Relaxed structures from a DFT study of TiO2 (P42/mnm); rutile-type structure, in tension along [001]

They can include metastable forms, forms that only their symmetry keeps from distorting, and reference structures, such as a clean host or a free molecule. Many lattices were held, and may come from another functional.

The crystal (TiO2), relaxed in r2SCAN with its tensile strain held at 1% and its other strains free:
{"group": "P4_2/mnm", "cell": {"a": 4.581, "c": 2.982}, "sites": [["O", "4f", 0.1952, 0.8048, 0.5], ["Ti", "2a", 0, 0, 0]]}

The crystal (TiO2), relaxed in r2SCAN with its tensile strain held at 2.5% and its other strains free:
{"group": "P4_2/mnm", "cell": {"a": 4.558, "c": 3.027}, "sites": [["O", "4f", 0.195, 0.805, 0.5], ["Ti", "2a", 0, 0, 0]]}

The crystal (TiO2), relaxed in r2SCAN with its tensile strain held at 5% and its other strains free:
{"group": "P4_2/mnm", "cell": {"a": 4.52, "c": 3.1}, "sites": [["O", "4f", 0.195, 0.805, 0.5], ["Ti", "2a", 0, 0, 0]]}

The crystal (TiO2), relaxed in r2SCAN with its tensile strain held at 7.5% and its other strains free:
{"group": "P4_2/mnm", "cell": {"a": 4.483, "c": 3.174}, "sites": [["O", "4f", 0.195, 0.805, 0.5], ["Ti", "2a", 0, 0, 0]]}

The crystal (TiO2), relaxed in r2SCAN with its tensile strain held at 10% and its other strains free:
{"group": "P4_2/mnm", "cell": {"a": 4.449, "c": 3.248}, "sites": [["O", "4f", 0.1952, 0.8048, 0.5], ["Ti", "2a", 0, 0, 0]]}

The crystal (TiO2), relaxed in r2SCAN with its tensile strain held at 12.5% and its other strains free:
{"group": "P4_2/mnm", "cell": {"a": 4.418, "c": 3.322}, "sites": [["O", "4f", 0.1952, 0.8048, 0.5], ["Ti", "2a", 0, 0, 0]]}

The crystal (TiO2), relaxed in r2SCAN with its tensile strain held at 15% and its other strains free:
{"group": "P4_2/mnm", "cell": {"a": 4.387, "c": 3.396}, "sites": [["O", "4f", 0.1955, 0.8045, 0.5], ["Ti", "2a", 0, 0, 0]]}

The crystal (TiO2), relaxed in r2SCAN with its tensile strain held at 17.5% and its other strains free:
{"group": "P4_2/mnm", "cell": {"a": 4.362, "c": 3.469}, "sites": [["O", "4f", 0.1955, 0.8045, 0.5], ["Ti", "2a", 0, 0, 0]]}

The crystal (TiO2), relaxed in r2SCAN with its tensile strain held at 20% and its other strains free:
{"group": "P4_2/mnm", "cell": {"a": 4.338, "c": 3.543}, "sites": [["O", "4f", 0.1956, 0.8044, 0.5], ["Ti", "2a", 0, 0, 0]]}

The crystal (TiO2), relaxed in r2SCAN with its tensile strain held at 22.5% and its other strains free:
{"group": "P4_2/mnm", "cell": {"a": 4.318, "c": 3.617}, "sites": [["O", "4f", 0.1957, 0.8043, 0.5], ["Ti", "2a", 0, 0, 0]]}

The crystal (TiO2), relaxed in r2SCAN with its tensile strain held at 25% and its other strains free:
{"group": "P4_2/mnm", "cell": {"a": 4.298, "c": 3.691}, "sites": [["O", "4f", 0.196, 0.804, 0.5], ["Ti", "2a", 0, 0, 0]]}

The crystal (TiO2), relaxed in r2SCAN with its tensile strain held at 27.5% and its other strains free:
{"group": "P4_2/mnm", "cell": {"a": 4.282, "c": 3.765}, "sites": [["O", "4f", 0.1963, 0.8037, 0.5], ["Ti", "2a", 0, 0, 0]]}

The crystal (TiO2), relaxed in r2SCAN with its tensile strain held at 30% and its other strains free:
{"group": "P4_2/mnm", "cell": {"a": 4.266, "c": 3.839}, "sites": [["O", "4f", 0.1966, 0.8034, 0.5], ["Ti", "2a", 0, 0, 0]]}

The crystal (TiO2), relaxed in r2SCAN with its tensile strain held at 32.5% and its other strains free:
{"group": "P4_2/mnm", "cell": {"a": 4.255, "c": 3.912}, "sites": [["O", "4f", 0.1969, 0.8031, 0.5], ["Ti", "2a", 0, 0, 0]]}

The crystal (TiO2), relaxed in r2SCAN with its tensile strain held at 37.5% and its other strains free:
{"group": "P4_2/mnm", "cell": {"a": 4.235, "c": 4.06}, "sites": [["O", "4f", 0.1976, 0.8024, 0.5], ["Ti", "2a", 0, 0, 0]]}

The crystal (TiO2), relaxed in r2SCAN with its tensile strain held at 40% and its other strains free:
{"group": "P4_2/mnm", "cell": {"a": 4.227, "c": 4.134}, "sites": [["O", "4f", 0.1981, 0.8019, 0.5], ["Ti", "2a", 0, 0, 0]]}

The crystal (TiO2), relaxed in r2SCAN with its tensile strain held at 42.5% and its other strains free:
{"group": "P4_2/mnm", "cell": {"a": 4.221, "c": 4.208}, "sites": [["O", "4f", 0.1985, 0.8015, 0.5], ["Ti", "2a", 0, 0, 0]]}

The crystal (TiO2), relaxed in r2SCAN with its tensile strain held at 45% and its other strains free:
{"group": "P4_2/mnm", "cell": {"a": 4.216, "c": 4.281}, "sites": [["O", "4f", 0.1989, 0.8011, 0.5], ["Ti", "2a", 0, 0, 0]]}

The crystal (TiO2), relaxed in r2SCAN with its tensile strain held at 35% and its other strains free:
{"group": "P4_2/mnm", "cell": {"a": 4.244, "c": 3.986}, "sites": [["O", "4f", 0.1973, 0.8027, 0.5], ["Ti", "2a", 0, 0, 0]]}

The crystal (TiO2), relaxed in PBEsol with its tensile strain held at 1% and its other strains free:
{"group": "P4_2/mnm", "cell": {"a": 4.576, "c": 2.968}, "sites": [["O", "4f", 0.1954, 0.8046, 0.5], ["Ti", "2a", 0, 0, 0]]}

The crystal (TiO2), relaxed in PBEsol with its tensile strain held at 2.5% and its other strains free:
{"group": "P4_2/mnm", "cell": {"a": 4.552, "c": 3.012}, "sites": [["O", "4f", 0.1951, 0.8049, 0.5], ["Ti", "2a", 0, 0, 0]]}

The crystal (TiO2), relaxed in PBEsol with its tensile strain held at 5% and its other strains free:
{"group": "P4_2/mnm", "cell": {"a": 4.513, "c": 3.086}, "sites": [["O", "4f", 0.195, 0.805, 0.5], ["Ti", "2a", 0, 0, 0]]}

The crystal (TiO2), relaxed in PBEsol with its tensile strain held at 7.5% and its other strains free:
{"group": "P4_2/mnm", "cell": {"a": 4.476, "c": 3.159}, "sites": [["O", "4f", 0.195, 0.805, 0.5], ["Ti", "2a", 0, 0, 0]]}

The crystal (TiO2), relaxed in PBEsol with its tensile strain held at 10% and its other strains free:
{"group": "P4_2/mnm", "cell": {"a": 4.441, "c": 3.233}, "sites": [["O", "4f", 0.195, 0.805, 0.5], ["Ti", "2a", 0, 0, 0]]}

The crystal (TiO2), relaxed in PBEsol with its tensile strain held at 12.5% and its other strains free:
{"group": "P4_2/mnm", "cell": {"a": 4.409, "c": 3.306}, "sites": [["O", "4f", 0.195, 0.805, 0.5], ["Ti", "2a", 0, 0, 0]]}

The crystal (TiO2), relaxed in PBEsol with its tensile strain held at 15% and its other strains free:
{"group": "P4_2/mnm", "cell": {"a": 4.379, "c": 3.38}, "sites": [["O", "4f", 0.1949, 0.8051, 0.5], ["Ti", "2a", 0, 0, 0]]}

The crystal (TiO2), relaxed in PBEsol with its tensile strain held at 17.5% and its other strains free:
{"group": "P4_2/mnm", "cell": {"a": 4.351, "c": 3.453}, "sites": [["O", "4f", 0.1949, 0.8051, 0.5], ["Ti", "2a", 0, 0, 0]]}

The crystal (TiO2), relaxed in PBEsol with its tensile strain held at 20% and its other strains free:
{"group": "P4_2/mnm", "cell": {"a": 4.326, "c": 3.527}, "sites": [["O", "4f", 0.1949, 0.8051, 0.5], ["Ti", "2a", 0, 0, 0]]}

The crystal (TiO2), relaxed in PBEsol with its tensile strain held at 22.5% and its other strains free:
{"group": "P4_2/mnm", "cell": {"a": 4.303, "c": 3.6}, "sites": [["O", "4f", 0.1951, 0.8049, 0.5], ["Ti", "2a", 0, 0, 0]]}

The crystal (TiO2), relaxed in PBEsol with its tensile strain held at 25% and its other strains free:
{"group": "P4_2/mnm", "cell": {"a": 4.284, "c": 3.674}, "sites": [["O", "4f", 0.1951, 0.8049, 0.5], ["Ti", "2a", 0, 0, 0]]}

The crystal (TiO2), relaxed in PBEsol with its tensile strain held at 27.5% and its other strains free:
{"group": "P4_2/mnm", "cell": {"a": 4.267, "c": 3.747}, "sites": [["O", "4f", 0.1953, 0.8047, 0.5], ["Ti", "2a", 0, 0, 0]]}

The crystal (TiO2), relaxed in PBEsol with its tensile strain held at 30% and its other strains free:
{"group": "P4_2/mnm", "cell": {"a": 4.252, "c": 3.821}, "sites": [["O", "4f", 0.1954, 0.8046, 0.5], ["Ti", "2a", 0, 0, 0]]}

The crystal (TiO2), relaxed in PBEsol with its tensile strain held at 32.5% and its other strains free:
{"group": "P4_2/mnm", "cell": {"a": 4.239, "c": 3.894}, "sites": [["O", "4f", 0.1957, 0.8043, 0.5], ["Ti", "2a", 0, 0, 0]]}

The crystal (TiO2), relaxed in PBEsol with its tensile strain held at 35% and its other strains free:
{"group": "P4_2/mnm", "cell": {"a": 4.228, "c": 3.967}, "sites": [["O", "4f", 0.1961, 0.8039, 0.5], ["Ti", "2a", 0, 0, 0]]}

The crystal (TiO2), relaxed in PBEsol with its tensile strain held at 40% and its other strains free:
{"group": "P4_2/mnm", "cell": {"a": 4.21, "c": 4.114}, "sites": [["O", "4f", 0.1968, 0.8032, 0.5], ["Ti", "2a", 0, 0, 0]]}

The crystal (TiO2), relaxed in PBEsol with its tensile strain held at 42.5% and its other strains free:
{"group": "P4_2/mnm", "cell": {"a": 4.203, "c": 4.188}, "sites": [["O", "4f", 0.1972, 0.8028, 0.5], ["Ti", "2a", 0, 0, 0]]}

The crystal (TiO2), relaxed in PBEsol with its tensile strain held at 45% and its other strains free:
{"group": "P4_2/mnm", "cell": {"a": 4.197, "c": 4.261}, "sites": [["O", "4f", 0.1976, 0.8024, 0.5], ["Ti", "2a", 0, 0, 0]]}

The crystal (TiO2), relaxed in PBEsol with its tensile strain held at 37.5% and its other strains free:
{"group": "P4_2/mnm", "cell": {"a": 4.218, "c": 4.041}, "sites": [["O", "4f", 0.1964, 0.8036, 0.5], ["Ti", "2a", 0, 0, 0]]}

The crystal (TiO2), relaxed in RPBE with its tensile strain held at 1% and its other strains free:
{"group": "P4_2/mnm", "cell": {"a": 4.67, "c": 3.008}, "sites": [["O", "4f", 0.194, 0.806, 0.5], ["Ti", "2a", 0, 0, 0]]}

The crystal (TiO2), relaxed in RPBE with its tensile strain held at 2.5% and its other strains free:
{"group": "P4_2/mnm", "cell": {"a": 4.645, "c": 3.053}, "sites": [["O", "4f", 0.1941, 0.8059, 0.5], ["Ti", "2a", 0, 0, 0]]}

The crystal (TiO2), relaxed in RPBE with its tensile strain held at 5% and its other strains free:
{"group": "P4_2/mnm", "cell": {"a": 4.604, "c": 3.127}, "sites": [["O", "4f", 0.1946, 0.8054, 0.5], ["Ti", "2a", 0, 0, 0]]}

The crystal (TiO2), relaxed in RPBE with its tensile strain held at 7.5% and its other strains free:
{"group": "P4_2/mnm", "cell": {"a": 4.565, "c": 3.202}, "sites": [["O", "4f", 0.195, 0.805, 0.5], ["Ti", "2a", 0, 0, 0]]}

The crystal (TiO2), relaxed in RPBE with its tensile strain held at 10% and its other strains free:
{"group": "P4_2/mnm", "cell": {"a": 4.528, "c": 3.276}, "sites": [["O", "4f", 0.1956, 0.8044, 0.5], ["Ti", "2a", 0, 0, 0]]}

The crystal (TiO2), relaxed in RPBE with its tensile strain held at 12.5% and its other strains free:
{"group": "P4_2/mnm", "cell": {"a": 4.497, "c": 3.351}, "sites": [["O", "4f", 0.1961, 0.8039, 0.5], ["Ti", "2a", 0, 0, 0]]}

The crystal (TiO2), relaxed in RPBE with its tensile strain held at 15% and its other strains free:
{"group": "P4_2/mnm", "cell": {"a": 4.466, "c": 3.425}, "sites": [["O", "4f", 0.1967, 0.8033, 0.5], ["Ti", "2a", 0, 0, 0]]}

The crystal (TiO2), relaxed in RPBE with its tensile strain held at 17.5% and its other strains free:
{"group": "P4_2/mnm", "cell": {"a": 4.438, "c": 3.5}, "sites": [["O", "4f", 0.1971, 0.8029, 0.5], ["Ti", "2a", 0, 0, 0]]}

The crystal (TiO2), relaxed in RPBE with its tensile strain held at 20% and its other strains free:
{"group": "P4_2/mnm", "cell": {"a": 4.417, "c": 3.574}, "sites": [["O", "4f", 0.1974, 0.8026, 0.5], ["Ti", "2a", 0, 0, 0]]}

The crystal (TiO2), relaxed in RPBE with its tensile strain held at 22.5% and its other strains free:
{"group": "P4_2/mnm", "cell": {"a": 4.398, "c": 3.649}, "sites": [["O", "4f", 0.1978, 0.8022, 0.5], ["Ti", "2a", 0, 0, 0]]}

The crystal (TiO2), relaxed in RPBE with its tensile strain held at 25% and its other strains free:
{"group": "P4_2/mnm", "cell": {"a": 4.379, "c": 3.723}, "sites": [["O", "4f", 0.1983, 0.8017, 0.5], ["Ti", "2a", 0, 0, 0]]}

The crystal (TiO2), relaxed in RPBE with its tensile strain held at 27.5% and its other strains free:
{"group": "P4_2/mnm", "cell": {"a": 4.364, "c": 3.798}, "sites": [["O", "4f", 0.1987, 0.8013, 0.5], ["Ti", "2a", 0, 0, 0]]}

The crystal (TiO2), relaxed in RPBE with its tensile strain held at 30% and its other strains free:
{"group": "P4_2/mnm", "cell": {"a": 4.351, "c": 3.872}, "sites": [["O", "4f", 0.1993, 0.8007, 0.5], ["Ti", "2a", 0, 0, 0]]}

The crystal (TiO2), relaxed in RPBE with its tensile strain held at 32.5% and its other strains free:
{"group": "P4_2/mnm", "cell": {"a": 4.34, "c": 3.947}, "sites": [["O", "4f", 0.1998, 0.8002, 0.5], ["Ti", "2a", 0, 0, 0]]}

The crystal (TiO2), relaxed in RPBE with its tensile strain held at 37.5% and its other strains free:
{"group": "P4_2/mnm", "cell": {"a": 4.324, "c": 4.096}, "sites": [["O", "4f", 0.2008, 0.7992, 0.5], ["Ti", "2a", 0, 0, 0]]}

The crystal (TiO2), relaxed in RPBE with its tensile strain held at 40% and its other strains free:
{"group": "P4_2/mnm", "cell": {"a": 4.318, "c": 4.17}, "sites": [["O", "4f", 0.2014, 0.7986, 0.5], ["Ti", "2a", 0, 0, 0]]}

The crystal (TiO2), relaxed in RPBE with its tensile strain held at 42.5% and its other strains free:
{"group": "P4_2/mnm", "cell": {"a": 4.314, "c": 4.244}, "sites": [["O", "4f", 0.202, 0.798, 0.5], ["Ti", "2a", 0, 0, 0]]}

The crystal (TiO2), relaxed in RPBE with its tensile strain held at 35% and its other strains free:
{"group": "P4_2/mnm", "cell": {"a": 4.331, "c": 4.021}, "sites": [["O", "4f", 0.2003, 0.7997, 0.5], ["Ti", "2a", 0, 0, 0]]}
